Calculations on the (100) surface of Au2GeSb (Pmmn) (12.5 Å film) with r2SCAN+SOC (remark: doubtful: it includes the strain energy of another functional's geometry) yield a surface formation energy of 0.62 J/m^2.
With PET-MAD-S 1.6 (machine-learned potential), we obtain for the (010) surface plane of monoclinic PtPd4Bi (C2/m) (d_slab = 8.5 Å) a surface formation energy of 1.57 J/m^2.
With PBEsol, we obtain for the (110) surface plane of tetragonal Al2CO (I-42d) (d_slab = 9.4 Å) a surface formation energy of 1.99 J/m^2.
Calculations on the (10-10) surface plane of trigonal CoAg2Cu3 (P-3m1) (d_slab = 9.2 Å) with PBEsol yield a surface formation energy of 1.33 J/m^2.
With PET-OMat-S (machine-learned potential), we obtain for the (010) surface plane of orthorhombic W2MoVO8 (Cmmm) (d_slab = 10.2 Å) a surface formation energy of 0.93 J/m^2.
Calculations on the (110) surface plane of tetragonal ScHfCoZn (P4mm) (d_slab = 4.5 Å) with PET-OMat-S (machine-learned potential) yield a surface formation energy of 1.31 J/m^2.
Calculations on the (101) surface plane of tetragonal InTe (I4/mcm) (d_slab = 5.4 Å) with MACE-MPA-0 (machine-learned potential) yield a surface formation energy of 0.12 J/m^2.
With WC, we obtain for the (110) surface plane of tetragonal La3AuGa2 (P4/mmm) (d_slab = 10.6 Å) (remark: doubtful: it includes the strain energy of another functional's geometry) a surface formation energy of 0.96 J/m^2.
Calculations on the (10-10) surface plane of trigonal Rh2NiZn3 (P-3m1) (d_slab = 7.2 Å) with BEEF-vdW (remark: doubtful: it includes the strain energy of another functional's geometry) yield a surface formation energy of 1.79 J/m^2.
With r2SCAN+D3(BJ)-ATM, we obtain for the (001) surface plane of orthorhombic Sr3AgIn (Cmcm) (d_slab = 11.3 Å) a surface formation energy of 0.59 J/m^2.
Calculations on the (11-20) surface plane of 2H-YCuO2 (d_slab = 5.3 Å) with r2SCAN yield a surface formation energy of 1.20 J/m^2.
Calculations on the (010) surface plane of orthorhombic In5PAs3Sb (Imm2) (d_slab = 8.7 Å) with r2SCAN+SOC (remark: doubtful: it includes the strain energy of another functional's geometry) yield a surface formation energy of 0.54 J/m^2.
Calculations on the (010) surface plane of monoclinic TaNi4Ga (C2/m) (d_slab = 11.7 Å) with r2SCAN yield a surface formation energy of 2.56 J/m^2.
With r2SCAN, we obtain for the (110) surface of CuBO2 (I-42d) (12.2 Å film) a surface formation energy of 0.53 J/m^2.
Calculations on the (100) surface plane of orthorhombic TiBi2 (Fddd) (d_slab = 4.3 Å) with rev-vdW-DF2 (remark: doubtful: it includes the strain energy of another functional's geometry) yield a surface formation energy of 0.80 J/m^2.
With WC, we obtain for the (010) surface plane of monoclinic NaAuI3 (C2/m) (d_slab = 8.1 Å) (remark: doubtful: it includes the strain energy of another functional's geometry) a surface formation energy of 0.14 J/m^2.